When Re diffusion along the Σ5 (310)[001] symmetric tilt grain boundary in fcc Ir is calculated with GGA-PBEsol (remark: the same calculation in r2SCAN missed its lab check; may depend on the cell's width), the migration barrier of the Re interstitial or interstitialcy (along [1-30]) is 0.91 eV.
When rhenium migration along a Σ5 [001](310) symmetric tilt grain boundary of bcc-Mo is calculated with r²SCAN (remark: this method missed its lab check), the migration barrier of the Re interstitial or interstitialcy (along [001]) is 0.78 eV and the migration barrier of the Re interstitial or interstitialcy (along [1-30]) is 0.87 eV.